Within r2SCAN+rVV10, sphalerite-type AlN with Gd occupying 16.7% of the cation sublattice (zero stress, one Al40Gd8N48 special quasirandom structure (SQS)) is found to have a mean net Bader charge of Al of 2.48 e, a mean net Bader charge of Gd of 1.84 e and a mean net Bader charge of N of -2.38 e.
Within r2SCAN+rVV10, layered hexagonal (held flat) Al0.75Sc0.25N with La on 4.17% of the cation sites (stress-free, one quasi-random Al34Sc12La2N48 cell) is found to have a mean net Bader charge of Al of 2.50 e, a mean net Bader charge of Sc of 1.89 e, a mean net Bader charge of La of 1.78 e and a mean net Bader charge of N of -2.32 e.
Within r2SCAN+rVV10, the antipolar Pbca polymorph of Hf0.5Zr0.5O2 containing 12.5% aluminum in its cation sublattice and 6.25% fluorine in its anion sublattice (zero stress, one Hf14Zr14Al4O60F4 special quasirandom structure (SQS)) is found to have a mean net Bader charge of Al of 2.60 e, a mean net Bader charge of Hf of 2.73 e, a mean net Bader charge of Zr of 2.70 e, a mean net Bader charge of O of -1.38 e and a mean net Bader charge of F of -0.84 e.
aluminum-doped ZrO2, monoclinic P21/c polymorph, 6.25% cation-site substitution, 1.56% of O sites vacant as compensation (epitaxially strained to the (001) plane of the polar phase at -3% biaxial strain, in its own lowest-energy orientation, single Zr30Al2O63 SQS) was studied in r2SCAN+rVV10, where its mean net Bader charge of Al equals 2.59 e, its mean net Bader charge of Zr equals 2.67 e and its mean net Bader charge of O equals -1.35 e.
wurtzite AlN with Sc on 16.7% of the cation sites, with the dopants filling adjacent basal planes in turn (stress-free, Al40Sc8N48 cell) was studied in r2SCAN+rVV10, where its mean net Bader charge of Al equals 2.50 e, its mean net Bader charge of Sc equals 1.85 e and its mean net Bader charge of N equals -2.39 e.
wz-Al0.83Sc0.17N with a cation-site In concentration of 8.33% (zero stress, one Al36Sc8In4N48 special quasirandom structure (SQS)) was studied in r2SCAN+rVV10, where its mean net Bader charge of Al equals 2.49 e, its mean net Bader charge of In equals 1.53 e, its mean net Bader charge of Sc equals 1.89 e and its mean net Bader charge of N equals -2.31 e.
tetragonal P42/nmc ZrO2 co-doped with Al on 3.12% of cation sites and F on 1.56% of anion sites (zero stress, one Zr31AlO63F special quasirandom structure (SQS)) was studied in r2SCAN+rVV10, where its mean net Bader charge of Al equals 2.60 e, its mean net Bader charge of Zr equals 2.70 e, its mean net Bader charge of O equals -1.35 e and its mean net Bader charge of F equals -0.88 e.
charge-compensated Al-doped tetragonal HfO2 (P42/nmc) with Al on 6.25% of cation sites and vacancies on 1.56% of O sites (epitaxially strained to the (001) plane of the polar phase at +3% biaxial strain, in its own lowest-energy orientation, single Hf30Al2O63 SQS) was studied in r2SCAN+rVV10 (remark: the tetragonal cell is distorted, and is tetragonal only on average), where its mean net Bader charge of Al equals 2.58 e, its mean net Bader charge of Hf equals 2.73 e and its mean net Bader charge of O equals -1.38 e.
wurtzite AlN with Be on 12.5% of the cation sites and Zr on 12.5% of the cation sites (stress-free, one quasi-random Al36Be6Zr6N48 cell) was studied in r2SCAN+rVV10, where its mean net Bader charge of Al equals 2.50 e, its mean net Bader charge of Zr equals 2.30 e, its mean net Bader charge of Be equals 1.73 e and its mean net Bader charge of N equals -2.38 e.
Within r2SCAN+rVV10, (Ca, Ti)-codoped w-Al0.75Sc0.25N with Ca on 8.33% and Ti on 8.33% of cation sites (zero stress, one Al28Sc12Ti4Ca4N48 special quasirandom structure (SQS)) is found to have a mean net Bader charge of Al of 2.49 e, a mean net Bader charge of Ti of 2.03 e, a mean net Bader charge of Sc of 1.88 e, a mean net Bader charge of Ca of 1.43 e and a mean net Bader charge of N of -2.21 e.
Within r2SCAN+rVV10, layered hexagonal phase of Al0.67Sc0.33N with a gallium cation fraction of 8.33%, constrained to stay flat (on a wurtzite-phase (0001) template at +2% epitaxial strain, single quasirandom Al28Sc16Ga4N48 supercell) is found to have a mean net Bader charge of Al of 2.51 e, a mean net Bader charge of Sc of 1.87 e, a mean net Bader charge of Ga of 1.68 e and a mean net Bader charge of N of -2.23 e.
Within r2SCAN+rVV10, Al0.75Sc0.25N with 18.8% cation-site Ti doping compensated by 6.25% cation-site vacancies in the layered-hexagonal (h-BN-type) phase, layers held planar (zero stress, one Al24Sc12Ti9N48 special quasirandom structure (SQS)) is found to have a mean net Bader charge of Al of 2.51 e, a mean net Bader charge of Ti of 2.05 e, a mean net Bader charge of Sc of 1.88 e and a mean net Bader charge of N of -2.11 e.
Within r2SCAN+rVV10, (Ca, Si)-codoped w-Al0.67Sc0.33N with Ca on 8.33% and Si on 8.33% of cation sites (zero stress, one Al24Sc16Si4Ca4N48 special quasirandom structure (SQS)) is found to have a mean net Bader charge of Al of 2.49 e, a mean net Bader charge of Sc of 1.88 e, a mean net Bader charge of Si of 3.10 e, a mean net Bader charge of Ca of 1.42 e and a mean net Bader charge of N of -2.25 e.
Al3Sc in Pm-3m was studied in r2SCAN, where its mean Bader charge on aluminum equals -0.42 e and its mean Bader charge on scandium equals 1.25 e.
layered hexagonal (held flat) AlN with Mg on 4.17% of the cation sites and Hf on 4.17% of the cation sites (stress-free, one quasi-random Al44Mg2Hf2N48 cell) was studied in r2SCAN+rVV10, where its mean net Bader charge of Al equals 2.53 e, its mean net Bader charge of Mg equals 1.71 e, its mean net Bader charge of Hf equals 2.36 e and its mean net Bader charge of N equals -2.48 e.
wz-Al0.83Sc0.17N with a cation-site In concentration of 2.08% (zero stress, one Al39Sc8InN48 special quasirandom structure (SQS)) was studied in r2SCAN+rVV10, where its mean net Bader charge of Al equals 2.50 e, its mean net Bader charge of In equals 1.52 e, its mean net Bader charge of Sc equals 1.88 e and its mean net Bader charge of N equals -2.37 e.